Simulation summary

free monolayer of h-BN, one impact of a neutral 25 eV Ar atom, incident along the normal, aimed at a point 0.1 Å from the highest B atom, on a line that passes 0.10 Å from B at the top and 1.38 Å from N at the top, slab at 0 K by r2SCAN molecular dynamics (remark: one trajectory, not a mean) -> final kinetic energy of the remaining atoms after 194 fs 10.55 eV, final ΔE_pot (t = 194 fs) 11.78 eV, cumulative energy removed by heat-bath damping at the end of the run (t = 194 fs) 1.87 eV